formula	symmetry	system	method	remark	result
HfZrO4	Pc	Ta on Hf's site next to interstitial H, polar orthorhombic phase, Hf and Zr in alternate (001) planes, charge 0, atom: O with 1 Ta at 2.06 Å, 1 Hf at 2.08 Å and 1 Zr at 2.14 Å, 2.1 Å from the defect	r²SCAN	-	O Bader charge q (ground state) -1.28 e; defect-induced change in the Bader charge on oxygen 0.04 e
bare Ru(0001) surface	-	intact adsorbed AlH3(NMe3), coverage 0.99 × 10¹⁴ cm⁻²	r2SCAN on r2SCAN+rVV10 geometries	-	Φ_(surface+adsorbate) 2.66 eV
amorphous oxide with a metal composition of In:Ga:Zn = 3:1:1	-	In atom (bonded to 5 O; 3.23 Å from the defect) at an O vacancy with one H 3.9 Å away (charge -1; as H on metal; the missing O was bonded to 2 In and 1 Zn; the metals nearest to the vacant site are Ga at 1.1 Å, Zn at 1.8 Å, Zn at 2.0 Å, In at 3.3 Å and Zn at 3.4 Å)	HSE06 on r2SCAN geometries	such values missed their lab check, which had only other elements; a learned potential made the glass; it may ionize in a larger cell; metals trap two of the electrons, and in HSE06 such forms are almost never as stable as charge +1	¹¹⁵In NMR quadrupolar coupling parameter C_Q 180 MHz
zinc-blende ZnSe	F-43m	interstitial H next to interstitial H, charge 0, D2d symmetry, local vibrational mode: the 2nd highest of 3, mainly a rattling of the whole H2 molecule, 2-fold degenerate	RPBE at r2SCAN's lattice	-	harmonic vibrational frequency (64-site supercell, single k-point) 666 cm⁻¹
monoclinic ZrO₂	-	point defect Tc(Zr), total magnetic moment 2 μB for q = -3 and 1 μB for q = -4, metastable configuration at q = -4	HSE	one charge is never the lowest (negative U); the spin is unsure; one charge would lose its carrier to a band; the host also self-traps holes; such values missed their lab check	full width at half maximum of the emission band at 0 K for hole capture at charge -4 0.47 eV
diamond (C)	-	point defect Sr(C), q = +1, 3 unpaired spins, without phonon-carrier scattering	PBEsol (partly with r2SCAN force constants) + T-matrix and Boltzmann transport	the same calculation in r2SCAN missed its lab check on dopants that give free carriers; leaves out scattering by the defect's spin or reorientation; from a small supercell, whose images affect the defect strongly	lattice thermal conductivity κL (300 K, 1e17 defects/cm³) 2280 W/m-K; κph (T = 300 K, n_def = 1 × 10¹⁸ cm⁻³) 2090 W/m-K; 300 K lattice thermal conductivity at a defect density of 1E19 cm-3 1350 W/m-K; lattice thermal conductivity at 300 K for a defect concentration of 1 × 10²⁰ cm⁻³ 401 W/m-K
RhSi	Pnma	Co on Rh's site	PBEsol on r2SCAN geometries	not checked against measurements	defect formation energy of dissolved Co, chemical potentials fixed by bulk Co and bulk Rh 0.76 eV
cleavage of the Si–O bond in Si(OH)₂F-OH by HF in combination with HCl, in aqueous solution	-	1 M pre-complexed etchant, +3 explicit H2O, associative route	ωB97M-V/SMD//B3LYP-D4	this method missed its lab check; the change with temperature is unreliable	effective activation Gibbs energy at 80 °C (maximum rise above the lowest preceding minimum, reactants included) 54.6 kJ mol⁻¹; decadic logarithm of the Eyring–Polanyi rate per bond in s⁻¹ at 80 °C with the pre-formed etchant complex at 1 mol dm⁻³ 4.8
rutile GeO₂	P4₂/mnm	point defect Agᵢ, lowest-energy structure on the migration pathway	HSE	not checked against measurements	trace of the relaxation volume tensor for q = +2, EF at the VBM 24.4 Å^3; relaxation volume in charge state +2 with the Fermi level at the conduction band minimum 41.3 Å^3
first transition state in the aqueous cleavage of the Si-O bond of Si(OH)3-OTi(OH)3 (a cluster model of a silicate of Ti) by HF2⁻	-	3 further explicit waters, etchant at 1 mol/L, associative path; at this point: Si-F forms	B3LYP-D4/C-PCM	-	r(Si–O_leaving) 1.649 Å; magnitude of the unstable-mode frequency 182 cm⁻¹; bond-forming Si–F distance 2.166 Å; attack angle relative to the bond to the leaving group 84 °
CsCl-type NiAl Σ3 (111)[11̄0] symmetric tilt boundary with Mg replacing Al	-	solute coverage 7.04 atoms/nm²	LAK + Landauer transport	the same calculation in r2SCAN missed its lab check on pure metals' clean boundaries; may not be converged	added area-specific resistance vs. the undoped boundary 0.751 fΩ m²; AR 1.47 fΩ m²; mean electron reflection probability 61.3 %; Landauer–Büttiker conductance per unit area 0.4173 ×10¹⁵ S/m²
amorphous oxide with a metal composition of In:Ga:Zn = 1:2:1	-	O atom (neighbours Zn at 1.91 Å (which has 4 O), Zn at 1.92 Å (4 O), Zn at 1.94 Å (3 O); 2.69 Å from the defect) at an O vacancy with one H 3.4 Å away (charge 0; as H on metal; the missing O was bonded to 1 In, 2 Ga and 1 Zn; the metals nearest to the vacant site are In at 1.8 Å, Zn at 2.0 Å, Ga at 2.5 Å, Ga at 3.2 Å and Ga at 3.3 Å)	LAK on r2SCAN geometries	not checked against measurements; a learned potential made the glass; this form is never the stable one in HSE06	A_iso(¹⁷O) -52.4 MHz; principal value of A(¹⁷O) with the smallest magnitude -41.3 MHz; oxygen-17 principal hyperfine parameter A of intermediate magnitude -41.8 MHz; ¹⁷O hyperfine coupling Azz (largest-magnitude principal value) -74.0 MHz
amorphous In-Zn-O with In:Zn = 1:2	-	O atom (bonded to 1 In and 3 Zn; 3.30 Å from the defect) at an O vacancy (charge +2; the missing O was bonded to 2 In and 2 Zn; nearest metals Zn at 1.9 Å, In at 1.9 Å, Zn at 2.0 Å, In at 2.5 Å and Zn at 3.0 Å)	r²SCAN	such values missed their lab check; a learned potential made the glass	¹⁷O quadrupole coupling C_Q (eQV_zz/h) 2.12 MHz; asymmetry parameter η of the electric field gradient tensor 0.20
amorphous Ga-Zn oxide (Ga:Zn = 1:1)	-	Ga atom (with a share of the trapped electrons; neighbours O at 1.89, 1.90 and 1.97 Å; nearest metal Zn at 2.56 Å; 1.52 Å from the defect) at an O vacancy (charge 0; the missing O was bonded to 1 Ga and 2 Zn; nearest metals Ga at 1.5 Å, Zn at 1.8 Å, Zn at 2.1 Å, Ga at 2.8 Å and Ga at 3.3 Å)	r²SCAN	not checked against measurements; a learned potential made the glass; with the core hole its sign may differ	Ga 1s binding energy shift without final-state effects, relative to the Ga average in the defect-free film 0.24 eV; initial-state Ga 1s core-level binding energy shift relative to the same atom in the defect-free structure 0.28 eV
amorphous In-Ga-Zn oxide (In:Ga:Zn = 1:3:6)	-	Zn atom (with a share of the trapped electrons; neighbours O at 1.93, 2.02 and 2.12 Å; nearest metal Zn at 2.51 Å; 2.54 Å from the defect) at interstitial H (charge -1; as a hydroxyl; nearest metals Zn at 2.5 Å, Ga at 2.5 Å, Zn at 2.5 Å, Ga at 2.7 Å and Zn at 3.0 Å)	HSE06 on r2SCAN geometries	such values missed their lab check; a learned potential made the glass; metals trap two of the electrons, and in HSE06 such forms are almost never as stable as charge +1; includes a lasting rearrangement of the glass	⁶⁷Zn quadrupolar coupling constant C_Q -21.3 MHz; asymmetry parameter η of the electric field gradient tensor 0.26
reaction Rh(cod)(Cp)* + H* → Rh(cod)* + CpH* on Rh(111) precovered with 10.2 H per nm²	-	1.57 nm² cell, cod: 1,5-cyclooctadiene	harmonic transition-state theory on r2SCAN+rVV10//rev-vdW-DF2	the same calculation in rev-vdW-DF2 missed its lab check on clean surfaces' barriers; a lower path may have been missed; only an estimate, as no saddle converged; the slab's lower magnetic state isn't used; may be too fast, as any rise to the separated fragments isn't counted	log10 of the forward rate constant in site⁻¹ s⁻¹ at 200 °C and unit coverages 2.2; log10 of the forward rate constant in site⁻¹ s⁻¹ at 300 °C and unit coverages 4.0; log10 of the forward rate constant in site⁻¹ s⁻¹ at 400 °C and unit coverages 5.3
antipolar o-Hf₀.₅Zr₀.₅O₂ (Pbca) with 12.5% Cr cation substitution compensated by 3.12% vacancies on the O sublattice	-	fully relaxed Hf₁₄Zr₁₄Cr₄O₆₂ supercell, one special quasi-random structure	r2SCAN+rVV10	not checked against measurements	total energy difference with respect to the polar Pca2_1 polymorph -8.4 meV per formula unit
hydrolytic Ta–N bond cleavage with H₃O⁺ in acidic aqueous solution (oxidised tantalum nitride surface modelled as a TaO(OH)₂-NHTaO(OH)₂ cluster)	-	1 M etchant, +3 explicit H2O, hydrolytic cleavage	ωB97M-V/SMD//B3LYP-D4	this method missed its lab check; the change with temperature is unreliable; the metal has fewer neighbors than in many solids, so may react far more easily than its film; the metal may hold too few waters; ωB97M-V's barriers on metals are below measured ones; forms with a further bridge, which can be much lower, were left out	effective activation Gibbs energy at 80 °C (maximum rise above the lowest preceding minimum, reactants included) 49.7 kJ mol⁻¹; per-bond log10 TST rate (rate in s⁻¹) for 1 M etchant at T = 80 °C 5.5; effective activation Gibbs energy at 160 °C (maximum rise above the lowest preceding minimum, reactants included) 51.2 kJ mol⁻¹; per-bond log10 TST rate (rate in s⁻¹) for 1 M etchant at T = 160 °C 6.8
Zr atom dissolved interstitially in amorphous Ta₇₅Si₂₅	-	geometry-optimized from the largest cavities, site average	r²SCAN	this method missed its lab check; a learned potential made the glass; other atoms move most in some hops; single hops understate the barrier to diffusion	minimum migration energy for one hop 2.52 eV; saddle-point energy of the lowest-barrier hop relative to bulk Zr 4.15 eV
CoSi	P2₁3	additional atom of phosphorus, Si-site kick-out, with the displaced Si kept in the cell	RPBE	not checked against measurements; a lower pair with a displaced host atom isn't counted; may not be converged with the cell's size	formation energy relative to the most stable P site in the extreme Co-rich limit, where a native defect has zero formation energy 6.05 eV; formation energy relative to the most stable P site in the extreme Si-rich limit, where a native defect has zero formation energy 4.32 eV; E_f − E_f,min for P sites at mid-range chemical potentials 5.18 eV
selenium-doped In₂O₃ (Ia-3) with [Se_O] = 1.9×10²¹ cm⁻³ (4.17% of that sublattice)	-	periodic dopants in the neutral charge state, lattice vectors of the r2SCAN-relaxed undoped host, spin-orbit effects omitted	HSE06 on r2SCAN geometries	not checked against measurements; other states lie between the host-like edges	calculated Eg between filled and empty bands (doped supercell, sampled k-points) 1.875 eV
adsorbed I atom on the Si-terminated TaSi₂(101̄2) surface precovered with 3.9 N(CH₃)₂/nm²	-	surface cell area 1.53 nm²	r2SCAN+rVV10//rev-vdW-DF2	the same calculation in rev-vdW-DF2 missed its lab check on clean surfaces	adsorption energy (negative values indicate binding) -2.50 eV
amorphous Ga₂O₃	-	O atom (bonded to 3 Ga; 2.69 Å from the defect) at interstitial H (charge -1; as H on metal; nearest metals Ga at 1.5 Å, Ga at 2.5 Å, Ga at 2.8 Å, Ga at 3.2 Å and Ga at 3.4 Å)	r²SCAN	not checked against measurements; a learned potential made the glass; usually not the lowest form at this charge; without the cell's charged background, about 0.2 eV higher per unit of positive charge; with the core hole its sign may differ	O 1s binding energy shift without final-state effects, relative to the O average in the defect-free film -0.10 eV; initial-state O 1s core-level binding energy shift relative to the same atom in the defect-free structure -0.23 eV
wurtzite Al₀.₇₅Sc₀.₂₅N:Zr with 6.25% cation-site substitution and 2.08% of cation sites vacant for charge compensation	-	(0001)-oriented film at +2% epitaxial strain, biaxial, one Al₃₂Sc₁₂Zr₃N₄₈ special quasirandom structure, uniform switching through the hexagonal layered (h-BN-type) phase	r²SCAN	the same calculation in r2SCAN+rVV10 missed its lab check; real films switch at far lower fields	Ec (intrinsic, max. path slope, forward) 13.8 MV/cm; intrinsic switching field from the maximum slope of the energy path, backward 13.0 MV/cm
clean AlN(101̄0) surface	-	ordered monolayer of the phosphonic acid C7H9O3P (R-PO(OH)2 → RPO3H* + H*, R = benzyl, H* on a surface anion), 4.32 × 10¹⁴ molecules/cm², 2 per cell	rev-vdW-DF2	this kind of calculation missed its lab check; such changes were mostly too negative; protons moved, so the layer isn't quite the equation's product; the molecules pull a cation off the surface, and may etch it	Φ_coated − Φ_uncoated (step in E_vac at zero band bending) 0.19 eV
wurtzite GaN	P6₃mc	Fe(Ga)–Cd(Ga) complex, charge -1, spin 5/2, about Cs symmetry, nucleus: Cd with 4 N at 2.17 to 2.19 Å, part of the defect, 3.19 Å from the atom with the most spin	DD-PBE0 on HSE06 geometries	-	spin-up minus spin-down electron count in the atom's Voronoi cell 0.012 electrons
clean Si(001)-2×1, strained by +1.5% in its plane	-	neutral P atom on Si's site, 2.44 nm² supercell	r2SCAN+rVV10	its k-points omit Γ, so the gap may be too wide; the reference's carrier lies at the surface, so it depends on that one's depth	highest occupied level of the slab (with P in the sixth atomic layer, relative to vacuum) -5.02 eV; lowest unoccupied level of the slab (with P in the sixth atomic layer, relative to vacuum) -4.89 eV; highest occupied level of the slab (with P in the ninth atomic layer, relative to vacuum) -5.01 eV; lowest unoccupied level of the slab (with P in the ninth atomic layer, relative to vacuum) -4.89 eV
amorphous In-Zn-O with In:Zn = 5:1	-	Zn atom (bonded to 4 O at 1.89 to 2.09 Å), defect-free, melt-quenched sample 7	r²SCAN	such values missed their lab check; a learned potential made the glass	⁶⁷Zn quadrupolar coupling constant C_Q 24.8 MHz; asymmetry parameter η of the electric field gradient tensor 0.61
wurtzite CdS	P63mc	interstitial Pt	DD-RSH-CAM	a lower state may be missing; a charge may not be stable; this method missed its lab check on levels	zero-phonon line (ZPL) for electron capture at q = +1 1.62 eV; E_rel (e⁻ capture at q = +1) 0.43 eV; average vibrational quantum for electron capture by a centre of charge +1 30 meV; lower-bound Huang-Rhys factor for capture of an electron by the defect with charge +1 14.3; classical barrier for nonradiative electron capture in the +1 charge state 0.83 eV; luminescence band maximum for radiative capture of an electron by the defect with charge +1 1.19 eV
amorphous oxide with a metal composition of In:Ga:Zn = 3:2:1	-	O atom (bonded to 2 In, 1 Ga and 1 Zn; 2.77 Å from the defect) at an O vacancy (charge 0; the missing O was bonded to 2 In, 1 Ga and 1 Zn; nearest metals Ga at 1.5 Å, In at 2.1 Å, In at 2.6 Å, Zn at 2.9 Å and Zn at 3.0 Å)	r²SCAN	such values missed their lab check; a learned potential made the glass	¹⁷O quadrupole coupling C_Q (eQV_zz/h) -3.90 MHz; asymmetry parameter η of the electric field gradient tensor 0.39
reaction Mo(PhEt)2* → Mo(PhEt)* + PhEt* on Mo(110) precovered with 9.1 CO per nm²	-	1.75 nm² cell, PhEt: ethylbenzene	r2SCAN+rVV10//rev-vdW-DF2	the same calculation in rev-vdW-DF2 missed its lab check on clean surfaces' barriers; the path may rise further; any barrier to entering the layer is left out; only an estimate, as no saddle converged	Ea,app (from the gas-phase reactant) -1.41 eV
oxygen vacancy in amorphous In–Ge–O (In:Ge = 5:1)	-	EF = E_CBM, μ = ½E(O₂)	HSE06 (relaxed in HSE06)	a learned potential made the glass; not checked against measurements	standard deviation of the defect formation energy across sites (q = +2) 0.69 eV